Computed values

Within PBEsol on r2SCAN+rVV10 geometries, a free-standing (0001) film of 10 cation layers cut from wurtzite (P63mc) ZnO (2×2 cell, with 2 × (F⁻ added on the positive face and H⁺ added on the negative face) per 36 Å² cell) (remark: not checked against measurements) is found to have a surface energy (mean of both faces, relative to the crystal and free HF at 0 K) of 0.32 J m⁻², an E − E(bulk P63mc wurtzite + free HF) at 0 K of 36.5 meV per cation and a ΔE_rxn per pair of charges added to the faces (clean-slab reference, HF consumed, exothermic if negative) of -3.331 eV.

The etch step *Hf + *OH + HF(g) → *Hf-F + H2O(g) (HF turning OH into H2O; once the site has reacted with 1 HF) on amorphous HfO2 with an unpassivated surface (1.19 nm² cell) was studied in RPBE//r2SCAN+rVV10 (remark: not checked against measurements; a higher saddle may lie on the way; one patch of a glass that a learned potential made), where its overall activation energy with desorption included, taken as the largest climb from any state to a later one equals 0.17 eV.

adsorbed Ni(CH2CHCH2)2 on NiAl(110) (mixed Al/Ni termination, CH3CH(CH2)CH3 precoverage 2.1 nm⁻²) (0.94 nm² cell) was studied in optB88-vdW//rev-vdW-DF2 (remark: the same calculation in rev-vdW-DF2 missed its lab check on clean surfaces), where its adsorbate binding energy (negative = attractive) equals -0.86 eV and its ΔΔE_ads vs. clean surface (positive = weaker binding) equals 0.14 eV.

An O atom (bonded to 2 In and 2 Zn; 2.59 Å from the defect) at interstitial H (charge -1; as a hydroxyl; nearest metals Zn at 2.4 Å, Ga at 2.4 Å, In at 2.7 Å, Zn at 2.8 Å and Zn at 2.8 Å) in amorphous indium gallium zinc oxide with an atomic ratio of In:Ga:Zn = 1:3:2 was studied in LAK on r2SCAN geometries (remark: such values missed their lab check; a learned potential made the glass; metals trap two of the electrons, and in HSE06 such forms are almost never as stable as charge +1), where its ¹⁷O quadrupole coupling constant (C_Q) equals 1.48 MHz.

The Ga-Na pair (Ga_Si–Na_i) in α-quartz silica (in its lowest form at each charge) was studied in HSE06 hybrid DFT (remark: not checked against measurements), where its formation energy change ΔE_form of the defect in charge state 0 for a -1.5% hydrostatic change in cell volume equals 83 meV, its formation energy change ΔE_form of the defect in charge state 0 for a +1.5% hydrostatic change in cell volume equals -76 meV, its formation energy at -2% (001) biaxial strain relative to the unstrained crystal, q = 0 equals 268 meV, its formation energy at +2% (001) biaxial strain relative to the unstrained crystal, q = 0 equals -231 meV, its ΔE_form (-1% strain, uniaxial stress ∥ [100], q = 0, most stable orientation) equals 44 meV and its ΔE_form (+1% strain, uniaxial stress ∥ [100], q = 0, most stable orientation) equals -89 meV.

The reaction N(surface) + 3 HF(g) → 3 F(surface) + NH3(g) on initially bare GaN(10-10), after replacing 2.0 N per nm² by 3 F each (0.99 nm² cell) was studied in RPBE//r2SCAN+rVV10 (remark: not checked against measurements), where its average ΔE of reaction over the coverage range from zero to the present coverage equals -3.30 eV and its avg. reaction energy, initial coverage 1.0 nm⁻², final coverage as stated equals -2.99 eV.

Within DFT (PBEsol), the band of the symmetric C-H stretch of CH2 bonded to C and three Mo (one mode per cell) at the reacting site before the step Et* → CH2=CH2* + H* (earlier: Et is adsorbed alone) on pristine Mo(110) slab (1.1 nm² cell) (remark: not checked against measurements) is found to have an out-of-plane IR intensity per cell of 0.4 km/mol.

Within ωB97M-V/C-PCM//B3LYP-D4 with no outer waters, the solution-phase equilibrium C7H5N2⁻ + [Co(H2O)6]²⁺ ⇌ [Co(C7H6N2)(OH)(H2O)3]⁺ + 2 H2O (solvent: water) (ligand, in any protonation state: benzimidazole) (remark: the same calculation in ωB97M-V/SMD missed its lab check) is found to have a log10 of the complex formation constant at 25 °C of 11.8.

An O atom (bonded to 3 Ga; 2.54 Å from the defect) at an O vacancy (charge +2; the missing O was bonded to 2 Ga and 1 Zn; nearest metals Ga at 2.1 Å, Ga at 2.5 Å, Zn at 2.6 Å, Ga at 2.9 Å and Ga at 3.3 Å) in amorphous Ga-Zn oxide (Ga:Zn = 5:1) was studied in r2SCAN meta-GGA (remark: not checked against measurements; a learned potential made the glass; includes a lasting rearrangement of the glass; without the cell's charged background, about 0.2 eV higher per unit of positive charge; with the core hole its sign may differ), where its initial-state O 1s binding energy relative to the average for oxygen in the defect-free film equals 0.47 eV and its O 1s binding energy shift in the initial-state approximation, relative to the same atom without the defect equals 0.07 eV.

Within r2SCAN meta-GGA, Cl incorporated on the C sublattice (ClC) in 4H-silicon carbide (P6_3mc) (4H polytype, charge 0, Cs symmetry, atom: the defect's Cl, with 4 Si as neighbours) is found to have an Einstein frequency along the stiffest axis (all other atoms fixed) of 299 cm⁻¹, an Einstein wavenumber along the intermediate principal axis (all other atoms fixed) of 285 cm⁻¹ and a lowest principal Einstein frequency of the atom with the rest of the lattice held fixed of 239 cm⁻¹.

S incorporated on the O sublattice (SO) in ordered Hf0.5Zr0.5O2 (Pc) (on the O site with 2 Hf + 2 Zr neighbours at a mean 2.19 Å, net spin 0 μB at charge +6 and 1 μB at charge +5) was studied in DD-r2SCAN + one-dimensional multiphonon theory with HSE06 coupling (remark: it has rearranged away from the named sites; one charge is never the lowest (negative U); an unsure charge correction; the carrier moves to other atoms on the way, and a lower barrier may exist; a lower structure may be missing; other routes probably dominate; such values missed their lab check badly, and real capture can be far faster), where its electron capture cross section by direct multiphonon emission at 300 K for the defect in charge state +6 equals 3.4e-19 cm².

the gas-phase reaction Ru(acac)2(CO) + SiH3NHSiH3 → RuH(N(SiH3)2)(acac)2(CO) (second reactant: a molecular model of an imide bridge; surface modeled: silicon nitride; acac: acetylacetonate) was studied in PW6B95-D3(BJ)//ωB97X-D3(BJ) (remark: not checked against measurements; a species has a lower, rearranged form; the path may end in a higher isomer of the product), where its enthalpy change of the reaction at 298 K equals 97.6 kJ mol⁻¹.